Calculated properties

* In2Al2IrBa (Pmc2_1): r2SCAN meta-GGA formation energy from the elements -0.47 eV atom⁻¹
* HfAg2Cl6 (P-31m): r2SCAN+rVV10 formation energy from the elements -1.50 eV atom⁻¹